Calculated properties

crystal  space group  case  theory  remark  result
amorphous In-Ga-Zn-O (In:Ga:Zn = 1:2:1)  -  O atom (of a hydroxyl; neighbours In at 2.17 Å (which has 6 O), In at 2.21 Å (6 O), In at 2.63 Å (5 O); H at 0.972 Å; 0.97 Å from the defect) at an O vacancy with two H 2.2 and 4.7 Å away (charge +2; as one H on metal and a hydroxyl; the missing O was bonded to 2 In, 1 Ga and 1 Zn; the metals nearest to the vacant site are Zn at 2.0 Å, Ga at 2.1 Å, In at 2.5 Å, In at 2.9 Å and Ga at 3.2 Å)  r2SCAN  such values missed their lab check; a learned potential made the glass  ¹⁷O quadrupolar coupling constant C_Q -6.18 MHz; η_Q 0.22
amorphous In-Ga-Zn oxide (In:Ga:Zn = 5:1:6)  -  In atom (bonded to 5 O; to 4 O without the defect; 2.86 Å from the defect) at an O vacancy holding two H (charge 0; as one H on metal and a hydroxyl; the missing O was bonded to 2 In and 1 Ga; nearest metals Ga at 1.9 Å, In at 2.3 Å, In at 2.5 Å, Zn at 3.2 Å and Zn at 3.8 Å)  r2SCAN  not checked against measurements; a learned potential made the glass; it may ionize in a larger cell; with the core hole its sign may differ  initial-state contribution to the In 1s binding energy shift from the average over In atoms in the defect-free film 0.41 eV; ΔE_B(In 1s, initial state) with respect to the same site in the defect-free cell -0.14 eV
In-Zn-O in the amorphous phase (In:Zn at. ratio 2:1)  -  H atom (of a hydroxyl; nearest O at 0.978 and 1.97 Å; its O has Zn at 2.13 Å (which has 5 O), In at 2.17 Å (6 O), In at 2.27 Å (6 O)) at interstitial H (charge +1; as a hydroxyl; nearest metals Zn at 2.4 Å, In at 2.5 Å, Zn at 2.5 Å, In at 2.9 Å and Zn at 3.1 Å)  HSE06 on r²SCAN geometries  such values missed their lab check, which had only other elements; a learned potential made the glass  ²H quadrupolar coupling constant (C_Q) 0.261 MHz; η_Q 0.04
thermal ALD of Ni2Al3 on Al-terminated Ni2Al3(10-11) from Ni(CH2CHCH2)2, then Al(CH3)3  -  doses: 10 Pa for 2 s then 100 Pa for 10 s, with 5 s purges  a mean-field microkinetic model on rev-vdW-DF2 (worse than guessing on published processes)  this model missed its lab check; growth from the precursor alone may be false; the precursor already loosens a ligand as it lands; the model has no sink for the precursor's carbon, so any that stays limits growth; saturation is unsure, as dense layers rebuild the surface; no growth of Ni2Al3, with solid C favoured; that may be false, as this functional puts deposition too far uphill; not yet steady  net Al growth per cycle at 300 °C 0.026 atoms/nm²; net Ni growth per cycle at 300 °C 0.00 atoms/nm²
rutile GeO2  P42/mnm  Ni on Ge's site, charge -2, spin 1, about D2h symmetry, nucleus: Ge with 6 O at 1.80 to 1.93 Å, 3.43 Å from the atom with the most spin, mean of 4 alike  HSE06  the isotropic part lacks core polarization  germanium-73 hyperfine tensor eigenvalue closest to zero -1.83 MHz; germanium-73 hyperfine tensor eigenvalue with the middle absolute value -1.90 MHz; principal component of A(⁷³Ge) with the largest absolute value -2.18 MHz
amorphous In2O3  -  O atom (bonded to 4 In; 3.28 Å from the defect) at interstitial H (charge +1; as a hydroxyl; nearest metals In at 2.4 Å, In at 2.6 Å, In at 2.7 Å, In at 2.9 Å and In at 3.0 Å)  r2SCAN  not checked against measurements; a learned potential made the glass; without the cell's charged background, about 0.2 eV higher per unit of positive charge; with the core hole its sign may differ  initial-state contribution to the O 1s binding energy shift from the average over O atoms in the defect-free film 0.47 eV; ΔE_B(O 1s, initial state) with respect to the same site in the defect-free cell 0.12 eV
atomic I adsorbed on Ru(0001) precovered with 2.9 CH2CHCH2 per nm²  -  1.02 nm² cell  optB88-vdW//rev-vdW-DF2  the same calculation in rev-vdW-DF2 missed its lab check on clean surfaces  adsorbate binding energy (negative = attractive) -3.58 eV; ΔE_ads relative to the clean surface (positive = weaker adsorption) 0.03 eV
the reactant complex of the gas-phase protolysis YCl3 + HI → YCl2I + HCl  -  singlet  PW6B95-D3(BJ)//ωB97X-D3(BJ)  not checked against measurements  enthalpy relative to the separated reactants at 298 K -52.8 kJ/mol
TiN(100) surface without adsorbates  -  one impact of a neutral 25 eV Ar atom, incident along the normal, aimed at a point 0.1 Å from the highest atom, which is N, on a line that passes 0.10 Å from N at the top and 0.10 Å from Ti 2.2 Å below the top, slab at 0 K, at the moment of the greatest force on the projectile  r²SCAN+rVV10 on r²SCAN geometries  not checked against measurements; one trajectory, not a mean  potential energy relative to the slab at rest and the projectile at infinity 9.75 eV
the gas-phase protolysis Ti(CH3)Cl3 + CH3CH(CH3)OH → Ti(CH3CH(CH3)O)Cl3 + CH4  -  -  ωB97M-V//ωB97X-D3(BJ)  this method missed its lab check on activation energies  ΔH‡ (298 K, singlet path, vs. separated reactants) 34.5 kJ/mol
ferroelectric o-phase (Pca21) ZrO2 (001) layer between two grounded Ti (0001) contacts  -  8 cation planes thick, hcp Ti strained to fit the film, abrupt single-domain model, polarization counted from cubic fluorite  r²SCAN+rVV10  not checked against measurements; the film became distorted at an interface  out-of-plane E-field in the film (negative if depolarizing) -1.9 MV/cm
H/Si(110) (H-capped everywhere but the reacting site)  -  gain peak (mostly the Si-H stretch of SiH bonded to three Si) in the infrared difference spectrum (after less before, reacting groups only, field normal to the surface, 20 cm-1 line width) of the step PH3(g) → PH2* + H* (at two bonded surface atoms (bare Ge and bare Ge)), 1.3 nm² cell  r²SCAN+rVV10  the product may have lower forms  harmonic vibrational frequency 2165 cm-1
Al(C2H5)I2(ads) → Al(C2H5)I(ads) + I(ads) on Al-terminated D023-ZrAl3(110)  -  -  harmonic transition-state theory on RPBE//rev-vdW-DF2  -  log10(k_f/s⁻¹) at 200 °C 11.8; log10(k_f/s⁻¹) at 300 °C 12.0; log10(k_f/s⁻¹) at 400 °C 12.1; common logarithm of the rate constant of the back reaction in s⁻¹ per site, at 300 °C and unit coverages 8.3; log₁₀ of the surface reaction probability per collision from the gas phase at 300 °C 0.0
4H-CSi  -  (Al_Si–Mg_Si) defect complex, 4H polytype, charge 0, spin 3/2, on the hexagonal site of Si and the quasi-cubic site of Si, about Cs symmetry, nucleus: C with 2 Si at 1.83 Å, 1 Al at 1.96 Å and 1 Mg at 2.10 Å, with the most spin  r²SCAN on HSE06 geometries  in a test radical the isotropic part was over 25% off the all-electron value  A_iso(¹³C) 24.9 MHz; b(¹³C) (where A∥ = a + 2b) 16.0 MHz
amorphous SiO2 with 4.1 OH groups/nm²  -  F atom (in F2Ge; bonded to Ge; one of 2 alike) of the adsorbed product of the step O-H* + O-GeF3* → (O)2GeF2* + HF (earlier: GeF4 binds at O-H and loses F as HF), coverage 0.69 per nm²  PBEsol ΔSCF on r²SCAN+rVV10 geometries  its lab check passed, but had no case like this; one small patch, and a learned potential made the glass; the surface is metastable, as it has a lower form; the product may have lower forms  E_B(F 1s) (adsorbate-free surface E_vac = 0, calibrated to one experimental line) 692.71 eV
vacant O site near the junction of SiO2 with the (110) surface of Si  -  0.1 Å into the Si from interface 1, total charge 0, reaction: Si-Si + H2 → Si-H + H-Si  r²SCAN+rVV10  one path at one site in one model; not checked against measurements  E_TS − E_IS 2.20 eV; E_a,rev 2.39 eV; energy difference between final and initial states, E_f − E_i -0.19 eV
3C-SiC (F-43m) with Mg on 6.25% of the Si sites (3.0×10²¹ cm⁻³)  -  periodic array of neutral dopants, at the undoped r2SCAN lattice, no spin-orbit coupling  LAK on r²SCAN geometries  not checked against measurements; its carriers are neither clearly free nor bound  doping-induced conduction band edge shift (aligned at the host cores) 0.186 eV; CBM spectral weight 97 %; Mg contribution to the conduction band minimum 1.7 %; CBM exchange splitting ΔE_ex (minority − majority) -0.007 eV
gaseous Er(C5H4SiMe3)3 (C5H4SiMe3 has SMILES C[Si](C)(C)c1cc[cH-]c1)  -  from the crystal with space group Pbca, 8 formula units per primitive cell, an ordered model of a disordered crystal  rev-vdW-DF2  -  dipole moment μ 0.28 D; d_avg(Er–C) 2.666 Å
amorphous In-Ga-Zn oxide (In:Ga:Zn = 2:1:3)  -  O atom (bonded to 1 In and 3 Zn; 2.56 Å from the defect) at an O vacancy (charge 0; the missing O was bonded to 3 In and 1 Zn; nearest metals In at 2.2 Å, In at 2.3 Å, Zn at 2.4 Å, Zn at 3.2 Å and Zn at 3.2 Å)  LAK on r²SCAN geometries  such values missed their lab check; a learned potential made the glass; it may ionize in a larger cell; includes a lasting rearrangement of the glass  ¹⁷O quadrupolar coupling constant C_Q 2.87 MHz
gaseous Ti(OMe)4(OMe2)  -  name: (dimethyl ether)tetramethoxotitanium  ωB97M-V without VV10//ωB97X-D3(BJ)  -  μ 1.36 D
MoP  P-6m2  dissolved Ni, rich limits set by the pure elements or spontaneous vacancies, ignoring other compounds  RPBE on r²SCAN geometries  the same calculation in r2SCAN missed its lab check  Q (V_Mo mechanism, equilibrium, Mo-rich, from the most stable site) 5.89 eV; equilibrium E_a for Mo-vacancy-assisted diffusion from the ground-state site, P-rich 4.26 eV
Al3Os2  I4/mmm  free-standing (001) slab, 0.71 nm thick,, 5 atomic layers, both faces Al-terminated and cut 1.26 Å above the next Os layer, 300 K, current along [010]  r2SCAN  not checked against measurements  ballistic Landauer conductance per width 4.60 G₀/nm; ballistic conductance per unit cross-sectional area 0.503 ×10¹⁵ S/m²; (G_bal/A)/(G_bal/A)_bulk 0.942; fraction of bulk conductivity at the same constant scattering time 0.978
a Zn vacancy with added 2 H near the interface of amorphous Al2O3 on ZnO(11-20)  -  2.3 Å into the ZnO from interface 1  r2SCAN  one site in one model; the defect moves or rebonds away from this site; not checked against measurements  energy released on binding 2 free H atoms at constant charge +2 10.01 eV
an α-In2Se3-type monolayer of Ga2O3  -  in a form that is polar, but stacked as AbBaC, on its own relaxed lattice  r²SCAN+rVV10  not checked against measurements  energy difference ΔE with respect to the polar phase 2.29 meV per 5-atom cell
Si3N4  P31c  α-Si3N4-type structure, in shear on (0001) along [-12-10], other stresses relaxed  r2SCAN  the indices depend on the axes' setting, which may be turned 180° about c from the usual one  Cauchy shear stress τ under 1.4% shear deformation 1.90 GPa; Cauchy shear stress τ under 3.5% shear deformation 4.76 GPa; Cauchy shear stress τ under 7% shear deformation 9.47 GPa; Cauchy shear stress τ under 10.5% shear deformation 14.1 GPa; Cauchy shear stress τ under 14% shear deformation 18.6 GPa; Cauchy shear stress τ under 17.5% shear deformation 22.9 GPa
MgO(100) (bare)  -  band of the umbrella of CH3 bonded to N (mixed with the antisymmetric deformation of CH3 bonded to Si; 2 modes per cell) at the reacting site after the step SiMe3(NMe2) → SiMe3* + NMe2*, 1.4 nm² cell  r²SCAN+rVV10  such values missed their lab check in r2SCAN+rVV10; the product may have lower forms  harmonic wavenumber of the lowest mode in the band 1393 cm-1; harmonic wave number of the uppermost mode in the band 1425 cm-1
Al0.75Sc0.25N in the flat-layer P6_3/mmc-type hexagonal structure (planarity imposed), cation sites 6.25% occupied by Hf and 2.08% vacant for charge neutrality  -  clamped to the wurtzite phase's (0001) plane at +2% biaxial strain, one quasi-random Al32Sc12Hf3N48 cell  r²SCAN+rVV10  -  average Bader charge per Al atom 2.52 e; average Bader charge per Sc atom 1.87 e; average Bader charge per Hf atom 2.34 e; average Bader charge per N atom -2.29 e
TaC  Fm-3m  S migration by the interstitial mechanism, at rest S takes a site of C and pushes that atom out, under 1 bar of S2, as if the solution stayed dilute and no compound formed  PBEsol + harmonic transition-state theory on rescaled r²SCAN geometries and vibrations  not checked against measurements; the small cell strains the interstitial, raising its energy; the small cell strains the saddle, raising its energy  common logarithm of the permeability coefficient in atoms per metre per second at 100 °C -104.5; common logarithm of the permeability coefficient in atoms per metre per second at 400 °C -50.2; common logarithm of the permeability coefficient in atoms per metre per second at 800 °C -25.0
interstitial O near the interface of amorphous Al2O3 on amorphous SiO2  -  0.9 Å into the amorphous Al2O3 from interface 2, bonded to 4 Al at charge +2, bonded to 4 Al at charge -2  r2SCAN  one site in one model; the defect moves or rebonds away from this site; a charge may be bound only by the small cell; the same calculation in HSE06 missed its lab check  disproportionation energy U_eff for 2 D^q → D^(q+1) + D^(q−1), q = -1 -0.02 eV
the reaction AlH3(N(CH3)3)* → AlH2(N(CH3)3)* + H* on Al-terminated γ-TiAl(110) precovered with 6.6 I per nm²  -  1.37 nm² cell  harmonic transition-state theory on r²SCAN+rVV10//rev-vdW-DF2  the same calculation in rev-vdW-DF2 missed its lab check on clean surfaces' barriers; the layer rearranges into a higher form than its reference, and a lower one may exist; it may split as it lands; the surface itself rearranges; may include a further rebuilding of the surface; no saddle was found on the path; the slab's lower magnetic state isn't used; may be too fast, as any rise to the separated fragments isn't counted  log10(k_f/s⁻¹) at 200 °C 12.1; log10(k_f/s⁻¹) at 300 °C 12.3; log10(k_f/s⁻¹) at 400 °C 12.5
Si–O scission in SiO2 by F⁻(aq) with NH4⁺(aq) (cluster model: Si(OSiH3)(OH)F-OSiH3)  -  3 further explicit waters, etchant at 1 mol/L, its parts already together, associative path  PBE0-D3(BJ)/SMD//B3LYP-D4  this method missed its lab check; the change with temperature is unreliable  decadic logarithm of the Eyring–Polanyi rate per bond in s⁻¹ at 80 °C with the pre-formed etchant complex at 1 mol dm⁻³ 1.0
oxygen vacancy (V_O) close to the interface between amorphous SiO2 and amorphous InGaZnO4  -  0.7 Å into the amorphous InGaZnO4 from interface 2  r2SCAN  one site in one model; one charge is only metastable; the glass itself may hold the carrier; the defect moves or rebonds away from this site; a lower structure may be missing; the same calculation in HSE06 missed its lab check  Fermi level above the amorphous InGaZnO4 VBM at which charge states +2 and 0 have equal formation energy 2.30 eV